PET-OMAD-S+D3(BJ) (machine-learned potential) predicts that Hg6ZnCd5Se4Te8 (Fmm2, No. 42) (+2.4% shear strain between [100] and [010]) has an energy difference ΔE with respect to the unstrained lattice of 0.385 meV atom⁻¹ and a σ_shear of 0.167 GPa.
r2SCAN+D3(BJ) gives ordered Hf0.75Zr0.25S1.25Te0.75 (P3m1, No. 156) (+2.4% biaxial strain in the (0001) plane) an energy difference ΔE with respect to the unstrained lattice of 10.12 meV atom⁻¹ and an average of the two in-plane principal stresses (tension taken as positive) of 2.762 GPa.
DFT (PBEsol) gives Zn4Hg3Se3Te4 (R3m, No. 160) (-2% biaxial strain in the (0001) plane) an energy difference ΔE with respect to the unstrained lattice of 6.159 meV atom⁻¹ and an average of the two in-plane principal stresses (tension taken as positive) of -1.712 GPa.
MACE-MPA-0 (machine-learned potential) gives Co2CrGaO6 (R3, No. 146) (-0.8% biaxial strain in the (0001) plane) an energy difference ΔE with respect to the unstrained lattice of 1.191 meV atom⁻¹ and an average of the two in-plane principal stresses (tension taken as positive) of -2.510 GPa.
PET-OMat-S (machine-learned potential) gives Ru2Ir9Co (P4/mmm, No. 123) (+2.4% biaxial strain in the (001) plane) an energy difference ΔE with respect to the unstrained lattice of 25.75 meV atom⁻¹ and an average of the two in-plane principal stresses (tension taken as positive) of 11.72 GPa.
DFT (PBEsol) gives MgHg5SeTe5 (P3m1, No. 156) (-1.5% uniaxial strain along [1-100]) an energy difference ΔE with respect to the unstrained lattice of 0.771 meV atom⁻¹ and a uniaxial stress (tension positive) of -0.540 GPa.
optPBE-vdW predicts that K3AsP2 (C2/c, No. 15) (+1.6% uniaxial strain along [100]) has an energy difference ΔE with respect to the unstrained lattice of 0.034 meV atom⁻¹ and a uniaxial stress (tension positive) of 0.086 GPa.
SevenNet-l3i5+D3(BJ) (machine-learned potential) predicts that orthorhombic lanthanum tantalate (+0.75% shear strain between [001] and [100]) has an energy difference ΔE with respect to the unstrained lattice of 0.218 meV atom⁻¹ and a σ_shear of 0.680 GPa.
SevenNet-0 (machine-learned potential) predicts that YTeF (P6_3/mmc, No. 194) (+1.2% uniaxial strain along [11-20]) has an energy difference ΔE with respect to the unstrained lattice of 0.518 meV atom⁻¹ and a uniaxial stress (tension positive) of 0.565 GPa.
PBEsol+D3(BJ) predicts that chalcopyrite zinc tin phosphide (I-42d, No. 122) (+2% biaxial strain in the (001) plane, other dimensions held) has an energy difference ΔE with respect to the unstrained lattice of 8.919 meV atom⁻¹ and an average of the two in-plane principal stresses (tension taken as positive) of 3.203 GPa.
MEAM (force field) gives Co2Pt (Cmcm) (-2.4% uniaxial strain along [100]) an energy difference ΔE with respect to the unstrained lattice of 4.719 meV atom⁻¹ and a uniaxial stress (tension positive) of -5.081 GPa.
BEEF-vdW predicts that GaBPAs (R3m, No. 160) (+2.4% biaxial strain in the (0001) plane, other dimensions held) has an energy difference ΔE with respect to the unstrained lattice of 13.23 meV atom⁻¹ and an average of the two in-plane principal stresses (tension taken as positive) of 4.843 GPa.
DFT (r2SCAN) gives CaWMnP2 (I-4m2, No. 119) (+2% uniaxial strain along [100], other dimensions held) (remark: doubtful) an energy difference ΔE with respect to the unstrained lattice of 2.953 meV atom⁻¹ and a uniaxial stress (tension positive) of 2.832 GPa.
DFT-LDA gives Zn3Sb2 (C2/m) (+1.2% biaxial strain in the (010) plane) an energy difference ΔE with respect to the unstrained lattice of 2.308 meV atom⁻¹ and an average of the two in-plane principal stresses (tension taken as positive) of 1.325 GPa.
PET-MAD-S 1.6+D3(BJ) (machine-learned potential) predicts that thallous oxide (R-3m, No. 166) (+1.5% uniaxial strain along [11-20], other dimensions held) has an energy difference ΔE with respect to the unstrained lattice of 0.982 meV atom⁻¹ and a uniaxial stress (tension positive) of 0.865 GPa.
SevenNet-l3i5 (machine-learned potential) predicts that aluminium arsenate (C222_1, No. 20) (-3% biaxial strain in the (001) plane) has an energy difference ΔE with respect to the unstrained lattice of 3.969 meV atom⁻¹ and an average of the two in-plane principal stresses (tension taken as positive) of -1.333 GPa.
MACE-MPA-0 (machine-learned potential) predicts that Ba2Ru3O8 (C2/m, No. 12) (-2.4% biaxial strain in the (001) plane) has an energy difference ΔE with respect to the unstrained lattice of 4.276 meV atom⁻¹ and an average of the two in-plane principal stresses (tension taken as positive) of -1.806 GPa.
SCAN predicts that ordered Ga0.75Al0.25P0.25As0.75 (Pmm2, No. 25) (+1.5% uniaxial strain along [100]) has an energy difference ΔE with respect to the unstrained lattice of 1.853 meV atom⁻¹ and a uniaxial stress (tension positive) of 1.842 GPa.
DFT (r2SCAN) predicts that vacancy-ordered double perovskite Cs2TeBr6 (Fm-3m) (+1.5% uniaxial strain along [001]) has an energy difference ΔE with respect to the unstrained lattice of 0.299 meV atom⁻¹ and a uniaxial stress (tension positive) of 0.189 GPa.
EAM (force field) predicts that TiCo2Al2 (R3m, No. 160) (-3% uniaxial strain along [0001], other dimensions held) (remark: doubtful: it relaxed to a cell whose proportions differ from the given one's by over 8%) has an energy difference ΔE with respect to the unstrained lattice of 7.891 meV atom⁻¹ and a uniaxial stress (tension positive) of -5.960 GPa.
DFT (r2SCAN) predicts that LaScO2Se (Cmcm, No. 63) (+3.6% uniaxial strain along [100]) has an energy difference ΔE with respect to the unstrained lattice of 9.719 meV atom⁻¹ and a uniaxial stress (tension positive) of 4.950 GPa.
SevenNet-0 (machine-learned potential) predicts that Ba2Ag4Sn3P (P-4m2, No. 115) (+3% shear strain between [110] and [001]) has an energy difference ΔE with respect to the unstrained lattice of -0.547 meV atom⁻¹ and a σ_shear of -0.008 GPa.
DFT (PBEsol) gives Y4Ir3Au (P4/mmm, No. 123) (+1% uniaxial strain along [100]) an energy difference ΔE with respect to the unstrained lattice of 0.585 meV atom⁻¹ and a uniaxial stress (tension positive) of 0.565 GPa.
DFT (PBEsol) predicts that B5PAs3Sb (R3m, No. 160) (+3% biaxial strain in the (10-10) plane, other dimensions held) has an energy difference ΔE with respect to the unstrained lattice of 26.23 meV atom⁻¹ and an average of the two in-plane principal stresses (tension taken as positive) of 9.387 GPa.